{"formula": "rhombohedral InTi₂S", "sg": "R3̄m, No. 166", "xc": "r2SCAN", "cell length a [Å]": 3.399, "c [Å]": 21.33}
{"formula": "ilmenite-type NbLiO₃", "case": "Pb dopant on a Nb site (PbNb), 1/8 substitution", "xc": "r2SCAN", "cell length a [Å]": 5.250, "c [Å]": 14.25, "⟨dNN⟩ (dopant site, 6-fold coordination) [Å]": 2.173, "change in average atomic volume [%]": 1.752}
{"formula": "triclinic Ge₁₅Si", "sg": "P1, No. 1", "xc": "r2SCAN", "cell length a [Å]": 3.996, "cell parameter along the b axis [Å]": 6.907, "c [Å]": 13.70}
{"formula": "hexagonal SnPt₃La₂", "sg": "P6₃/mmc, No. 194", "case": "Sb dopant on a Sn site (SbSn), 1/6 substitution", "xc": "r2SCAN", "cell length a [Å]": 4.540, "c [Å]": 16.32, "⟨dNN⟩ (dopant site, 3-fold coordination) [Å]": 2.630, "change in average atomic volume [%]": -0.057}
{"formula": "hexagonal SnAgLa₃S₇", "sg": "P6₃, No. 173", "case": "Br dopant on a S site (BrS) (site 3 of 3), 1/28 substitution", "xc": "r2SCAN", "cell length a [Å]": 10.43, "c [Å]": 6.185, "mean distance between the dopant and the closest atom [Å]": 2.687, "change in average atomic volume [%]": 1.172}
{"formula": "Ga2PAs", "sg": "Pm", "case": "Se substituting for P (site 2 of 4), 12.5% Se", "xc": "r2SCAN", "cell length a [Å]": 6.848, "cell parameter along the b axis [Å]": 3.969, "c [Å]": 13.08, "⟨dNN⟩ (dopant site, 4-fold coordination) [Å]": 2.549, "change in average atomic volume [%]": 1.969}
{"formula": "Sr3Al2As4", "sg": "C2/c", "case": "Ga substituting for Al, 1 in 8", "xc": "r2SCAN", "cell length a [Å]": 13.55, "cell parameter along the b axis [Å]": 10.48, "c [Å]": 6.845, "⟨dNN⟩ (dopant site, 4-fold coordination) [Å]": 2.512, "change in average atomic volume [%]": 0.027}
{"formula": "calcite-type YbBO₃", "case": "Al dopant on a B site (AlB), 1/8 substitution", "xc": "r2SCAN", "cell length a [Å]": 4.908, "c [Å]": 16.03, "⟨dNN⟩ (dopant site, 3-fold coordination) [Å]": 1.762, "change in average atomic volume [%]": -0.211}
{"formula": "CaHf4S8", "sg": "R-3m", "case": "Mo substituting for Hf (site 1 of 2), 1 in 8", "xc": "PBEsol", "cell length a [Å]": 7.052, "c [Å]": 19.82, "⟨dNN⟩ (dopant site, 6-fold coordination) [Å]": 2.465, "change in average atomic volume [%]": -1.905}
{"formula": "rhombohedral AgMg₃Ba₂", "sg": "R3̄m, No. 166", "case": "Cs dopant on a Ba site (CsBa), 1/8 substitution", "xc": "r2SCAN", "cell length a [Å]": 6.393, "c [Å]": 16.43, "⟨dNN⟩ (dopant site, 16-fold coordination) [Å]": 3.944, "change in average atomic volume [%]": 1.924}
{"formula": "Tl2Pb2Se3", "sg": "P-1", "case": "In substituting for Pb, 1 in 8", "xc": "PBEsol", "cell length a [Å]": 4.261, "cell parameter along the b axis [Å]": 6.772, "c [Å]": 7.466, "⟨dNN⟩ (dopant site, 5-fold coordination) [Å]": 2.864, "change in average atomic volume [%]": -0.742}
{"formula": "NiGe", "sg": "P4/nmm", "xc": "r2SCAN", "cell length a [Å]": 3.292, "c [Å]": 4.781}